1. FeMn3 (1 0 0) surface (I4/mmm, tetragonal), 5.2 Å film: PBEsol (remark: doubtful: the cells may differ in a second way, such as a distortion that only some of them made, so their differences needn't come from the stated change) work function 4.78 eV
2. Pd3PtSe8 (C2/m, monoclinic): LDA density of states within about 0.4 eV of the Fermi level 0.376 states/eV per atom
3. FeScSi (1 0 0) surface (P4/nmm, tetragonal), 5.8 Å film: HSE06 (remark: doubtful: it includes the strain energy of another functional's geometry) surface energy 2.29 J/m²
4. Au3Ca2In2Pd (P3m1, trigonal), neutral Au vacancy (next to 1 Au, 4 Ca, 3 In and 3 Pd), 32-atom cell, from the pure elements: WC (remark: doubtful: it includes the strain energy of another functional's geometry) formation energy 1.32 eV
5. AlGa4P3Sb2 (0 1 0) surface (Cm, monoclinic), 4.0 Å film: HSE06 calculated smallest direct gap 2.339 eV
6. Ru3Ta (P63/mmc, hexagonal): optB88-vdW density of states within about 0.4 eV of the Fermi level 1.153 states/eV per atom
7. BNi6Y2 (1 1 1) surface (Fm-3m, cubic), 17.8 Å film: MACE-MPA-0 (machine-learned potential) surface energy 1.36 J/m²
8. AsMgPt (1 1 0) surface (F-43m, cubic), 8.6 Å film: r²SCAN+SOC work function 4.20 eV
9. Ba2FeSe (P21/m, monoclinic): HSE06 net magnetic moment 0.59 μB per atom
10. Ni3Ta, (0001)-oriented slab, about 13 Å thick: PBEsol lattice constant a 5.073 Å, mean distance to the nearest neighbour 2.505 Å, height between the outermost atoms 10.58 Å
11. AlPo2Tl (I4/mcm, tetragonal): SCAN+rVV10 (remark: doubtful: it includes the strain energy of another functional's geometry) formation energy -0.21 eV per atom
12. Al2Hf3O12Sr3 (R3, rhombohedral), neutral Al vacancy (site 2 of 2), 40-atom cell: HISS calculated widest gap near the Fermi level 3.844 eV, calculated gap between filled and empty levels 0.000 eV, net spin moment of the cell 3 μB, largest spin moment on one atom 0.641 μB
13. InMgNi (0 1 0) surface (Pnma, orthorhombic), 10.7 Å film: rMS-RPBEl calculated band gap 0.00 eV
14. CuGe4Ir3Sr2 (C222, orthorhombic), Ge-site Si (site 1 of 3), 1 in 12: BEEF-vdW substitution energy -0.45 eV
15. MnFeAl (P4/nmm): PBEsol+SOC calculated band gap 0.00 eV
16. cooperite (PtS), Pt-site Rh, 1 in 16: r2SCAN lattice constant a 3.489 Å, lattice constant c 6.129 Å, mean distance from the doped site to its 4 nearest neighbours 2.331 Å, change in volume per atom -0.101 %
17. CGe3Sn2 (Cm, monoclinic): HSE06 calculated band gap 0.00 eV
18. CoSe (R-3m, rhombohedral), atomically thin sheet, 1 layer: r²SCAN+rVV10 formation energy -0.04 eV per atom
19. Ag5Au6In (Immm, orthorhombic): r2SCAN formation energy -0.10 eV per atom
20. CoHfInPt (R3m, rhombohedral), In-site Ge, 1 in 8: HSE06 (remark: doubtful: it includes the strain energy of another functional's geometry) substitution energy 0.43 eV
21. NbWSSe3 (Pmn21), sheet, 1 layer: rVV10 formation energy -0.63 eV per atom
22. LiZn2GaSe4 (I-42m), neutral Ga-on-Li antisite, 40-atom cell, from the pure elements: PET-OMat-S (machine-learned potential) formation energy 2.79 eV
23. NiAs-type SeTi (11-20) surface, 8.4 Å film: r²SCAN+SOC (remark: doubtful: it includes the strain energy of another functional's geometry) surface energy 1.00 J/m²
24. Cu6Pt (10-11) surface (R-3m, rhombohedral), 6.9 Å film: PBEsol work function 4.51 eV
25. Ru2V5 (1 0 0) surface (C2/m, monoclinic), 13.9 Å film: HSE06 (remark: doubtful: it includes the strain energy of another functional's geometry) surface energy 3.49 J/m²
26. Pd2SiY (P63/mmc, hexagonal), neutral Y self-interstitial, 32-atom cell, from the pure elements: PBEsol (remark: doubtful) formation energy 1.40 eV
27. α-As2Te3 (C2/m), Fe substituting for Te (site 3 of 3), 1 in 18: r²SCAN+rVV10 net spin moment of the cell 2 μB, largest spin moment on one atom 2.692 μB
28. AlCuMg2 (11-20) surface (P63/mmc, hexagonal), 10.9 Å film: r2SCAN work function 4.10 eV
29. Co2Y3Zn (1 1 0) surface (P4/mmm, tetragonal), 4.7 Å film: PBEsol+SOC work function 2.92 eV
30. BrHK2O (1 0 0) surface (P21/m, monoclinic), 19.0 Å film: LAK electron affinity 0.91 eV
31. CaLaPt4Sn2 (P-6m2, hexagonal), neutral Ca antisite on the La site, 32-atom cell, from the pure elements: HSE06 (remark: doubtful: it includes the strain energy of another functional's geometry) formation energy 0.92 eV
32. VW2GeSi5 (Fmm2), (100) surface, 9.0 Å film: LDA (remark: doubtful: it includes the strain energy of another functional's geometry) surface energy 2.47 J/m²